Simulation summary

## antipolar orthorhombic (Pbca) HfO2 with In on 6.25% of the cation sites and Nb on 6.25% of the cation sites, stress-free, one quasi-random Hf28In2Nb2O64 cell
r²SCAN results
remark: not checked against measurements
shortest pseudocubic lattice parameter: 5.003 angstrom
intermediate axis length of the pseudocubic unit cell: 5.063 angstrom
length of the longest pseudocubic cell edge: 5.226 angstrom

## charge-compensated Ba-doped tetragonal Hf0.5Zr0.5O2 (P42/nmc) with Ba on 3.12% of cation sites and vacancies on 1.56% of O sites, -3% biaxial strain relative to the polar phase's (001) plane, lowest-energy orientation for this phase, one Zr16Hf15BaO63 SQS cell
r2SCAN+rVV10 results
remark: not checked against measurements; the tetragonal cell is distorted, and is tetragonal only on average
shortest pseudocubic lattice parameter: 4.891 angstrom
intermediate axis length of the pseudocubic unit cell: 5.114 angstrom
length of the longest pseudocubic cell edge: 5.284 angstrom

## monoclinic (P21/c) ZrO2 with Y on 6.25% of the cation sites, compensating vacancies on 1.56% of the O sites and uncompensated vacancies on 1.56% of the O sites, stress-free, one quasi-random Zr30Y2O62 cell
r²SCAN results
remark: not checked against measurements
shortest pseudocubic lattice parameter: 5.187 angstrom
intermediate axis length of the pseudocubic unit cell: 5.222 angstrom
length of the longest pseudocubic cell edge: 5.353 angstrom

## monoclinic (P21/c) Hf0.5Zr0.5O2 with Sc on 6.25% of the cation sites and compensating vacancies on 1.56% of the O sites, clamped to the polar phase's (111) plane at +3% biaxial strain, in its own lowest orientation, one quasi-random Hf15Zr15Sc2O63 cell
r²SCAN results
remark: not checked against measurements
shortest pseudocubic lattice parameter: 4.996 angstrom
intermediate axis length of the pseudocubic unit cell: 5.167 angstrom
length of the longest pseudocubic cell edge: 5.339 angstrom